First-principles data

We ran r2SCAN+rVV10 on amorphous Ti57Ta23Pb12Si8 oxide (remark: a learned potential made the glass) and found that its density is 5.623 g/cm³, its Young's modulus is 99.443 GPa, its mean coordination of the cations is 5.586, its mean bond length is 2.018 Å and its formation energy is -3.058 eV/atom.

We ran a learned potential on amorphous Se-As-Sb (39 at.% As and 7 at.% Sb, balance Se) and found that its density is 4.424 g/cm³, its number density is 33.140 atoms/nm³ and its mean coordination is 2.482.

We ran r2SCAN+rVV10 on amorphous Hf91Zr9 oxynitride with 46% N (remark: a learned potential made the glass) and found that its density is 9.60 g/cm³.

We ran a learned potential on amorphous S-Ga-Te-Si (14 at.% Ga, 10 at.% Te and 9 at.% Si, balance S) and found that its density is 2.773 g/cm³, its number density is 35.894 atoms/nm³ and its mean coordination is 2.522.

We ran r2SCAN+rVV10 on amorphous hafnium lanthanum aluminum silicon oxide (Hf0.33La0.3Al0.29Si0.08O1.705) (remark: a learned potential made the glass) and found that its density is 6.24 g/cm³.

We ran r2SCAN+rVV10 on amorphous Se-Si-Ga (28 at.% Si and 10 at.% Ga, balance Se) (remark: a learned potential made the glass) and found that its density is 3.610 g/cm³, its Young's modulus is 21.259 GPa, its mean coordination is 2.813, its mean bond length is 2.334 Å and its formation energy is -0.402 eV/atom.

We ran r2SCAN+rVV10 on amorphous aluminum silicon strontium oxide (Al0.58Si0.22Sr0.2O1.51) (remark: a learned potential made the glass) and found that its density is 3.12 g/cm³.

When amorphous zinc germanium indium aluminum oxide (Zn0.42Ge0.25In0.17Al0.16O1.415) is calculated with r2SCAN+rVV10 (remark: a learned potential made the glass), the density is 5.120 g/cm³, the Young's modulus is 93.153 GPa, the mean coordination of the cations is 4.573, the mean bond length is 1.948 Å and the formation energy is -1.942 eV/atom.